Calculated properties

Formula & System & Functional & Remark & Computed thin-slab band gap with surface states for the activated complex [eV] \\
\hline
α-cristobalite SiO2(101) with 4.9 single silanols per nm² & reaction In-O-H* + GaMe3 → In-O-GaMe2* + CH4 (next cycle's ligand exchange; following O-H* + InMe3 → O-InMe2* + CH4 and then O-InMe2* + H2O → O-InMe(OH)* + CH4 and then O-InMe(OH)* + H2O → O-In(OH)2* + CH4; the grafted In is bonded to one O and one OH of the surface), 1.63 nm² cell & r2SCAN+rVV10 & the saddle covers only a later part of the step; the starting surface has a lower form & 3.95 \\